Computed values

At the PBEsol level, knock-on displacement of zinc in GaAs shows a relaxation volume per defect pair of -5.61 Å3.
At the PBEsol level, Tl knocked out of GaAs at +2% strain shows a relaxation volume per defect pair of 0.576 Å3.